First-principles data

KAgAsCl6 (C2)
functional: r2SCAN
average of the 6 shortest interatomic distances from the As site: 2.543 angstrom

ScAsO4 (P21/c)
functional: r2SCAN
average of the 6 shortest interatomic distances from the As site: 1.852 angstrom